We ran HSE06 hybrid DFT on trigonal Co<sub>4</sub>S<sub>3</sub>OCl<sub>4</sub> (P3m1, trigonal) (remark: doubtful) and found that its effective mass of electrons is 1.19 m₀. We ran TM on tetragonal Zr<sub>2</sub>N<sub>2</sub>O (I4/mmm, tetragonal) (remark: doubtful) and found that its effective mass of electrons is 0.35 m₀. We ran DFT (PBEsol) on orthorhombic KLiTe (Pnma, orthorhombic) and found that its effective mass of electrons is 0.23 m₀. When rhombohedral Mg<sub>3</sub>Al<sub>2</sub>O<sub>6</sub> (R3m, rhombohedral) is calculated with r2SCAN meta-GGA, the effective mass of electrons is 0.37 m₀. When monoclinic La<sub>3</sub>CuO<sub>6</sub> (P2/m, monoclinic) is calculated with DFT (PBEsol) (remark: doubtful), the effective mass of electrons is 2.46 m₀. When rhombohedral BaV<sub>2</sub>As<sub>2</sub>O<sub>11</sub> (R-3m, rhombohedral) is calculated with DFT (PBEsol), the effective mass of electrons is 0.70 m₀. When RbNaSe (P4/nmm) is calculated with DFT (PBEsol), the effective mass of electrons is 0.23 m₀. We ran DFT (PBEsol) on cubic KLiGeCl<sub>6</sub> (F-43m, cubic) and found that its effective mass of electrons is 0.42 m₀. When rhombohedral Sr<sub>2</sub>PdSe (R-3m, rhombohedral) is calculated with DFT (PBEsol), the effective mass of electrons is 0.16 m₀. We ran r2SCAN meta-GGA on Al8As7Sb (P-4m2) and found that its effective mass of electrons is 0.25 m₀. We ran HSE06 hybrid DFT on orthorhombic Au<sub>2</sub>CdSiSe<sub>2</sub>Te<sub>2</sub> (Fmm2, orthorhombic) and found that its effective mass of electrons is 0.05 m₀. We ran MGGAC on rhombohedral CsRb<sub>2</sub>SbF<sub>6</sub> (R3, rhombohedral) and found that its effective mass of electrons is 2.29 m₀. We ran SCAN+rVV10 on tetragonal Li<sub>2</sub>CuPS<sub>4</sub> (I-4, tetragonal) (remark: doubtful) and found that its effective mass of electrons is 0.71 m₀. We ran r²SCAN+D3(BJ) on rhombohedral SrGa<sub>2</sub>H<sub>6</sub> (R3m, rhombohedral) and found that its effective mass of electrons is 0.59 m₀. We ran DFT-LDA on Mg2AgAlTe4 (I-42m) and found that its effective mass of electrons is 0.14 m₀. We ran HLE17 on trigonal Sr<sub>2</sub>CaTe<sub>3</sub> (P-3m1, trigonal) and found that its effective mass of electrons is 0.45 m₀. When CaSnCl4 (C2/m) is calculated with OFR2, the effective mass of electrons is 0.88 m₀. We ran DFT (PBEsol) on tetragonal MgCdZn<sub>2</sub>S<sub>4</sub> (P-42m, tetragonal) and found that its effective mass of electrons is 0.18 m₀. When tetragonal TiSi<sub>4</sub>C<sub>5</sub> (I-4, tetragonal) is calculated with DFT (PBEsol), the effective mass of electrons is 0.93 m₀. We ran r2SCAN meta-GGA on monoclinic ZrTi<sub>3</sub>N<sub>4</sub>O<sub>2</sub> (Cm, monoclinic) (remark: doubtful) and found that its effective mass of electrons is 0.78 m₀. When monoclinic CsK<sub>2</sub>Na<sub>2</sub>H<sub>5</sub> (C2/m, monoclinic) is calculated with DFT (PBEsol), the effective mass of electrons is 0.59 m₀. When CsKNaLuF6 (I-4) is calculated with r²SCAN+SOC, the effective mass of electrons is 0.51 m₀. We ran HSE06 hybrid DFT on MgPdO3 (P6322) (remark: doubtful) and found that its effective mass of electrons is 1.33 m₀. When orthorhombic YGeNO<sub>2</sub> (Imma, orthorhombic) is calculated with TASK, the effective mass of electrons is 0.69 m₀. We ran r²SCAN-L on hexagonal AuRhO<sub>2</sub> (P6<sub>3</sub>/mmc, hexagonal) and found that its effective mass of electrons is 0.54 m₀. We ran SG4 on monoclinic Sr<sub>4</sub>CdHgAs<sub>4</sub> (Cm, monoclinic) (remark: doubtful: the gap is so narrow that the bands may be inverted) and found that its effective mass of electrons is 0.06 m₀. We ran HSE06 hybrid DFT on cubic MgZrIrAl (F-43m, cubic) and found that its effective mass of electrons is 1.14 m₀. When monoclinic Ra<sub>3</sub>Sr<sub>3</sub>SO<sub>5</sub> (Cm, monoclinic) is calculated with r2SCAN meta-GGA, the effective mass of electrons is 0.65 m₀. When monoclinic LaHSe<sub>2</sub> (P2<sub>1</sub>/m, monoclinic) is calculated with r²SCAN+D3(BJ), the effective mass of electrons is 1.35 m₀. When Na5BrI4 (I4/mmm) is calculated with DFT (PBEsol), the effective mass of electrons is 0.27 m₀. When rhombohedral SrBi<sub>2</sub>Al<sub>2</sub>O<sub>7</sub> (R32, rhombohedral) is calculated with r2SCAN meta-GGA, the effective mass of electrons is 0.87 m₀. We ran r2SCAN meta-GGA on monoclinic Ge<sub>4</sub>S<sub>2</sub>SeTe (Cm, monoclinic) (remark: doubtful: it relaxed to a cell whose proportions differ from the given one's by over 8%) and found that its effective mass of electrons is 0.23 m₀.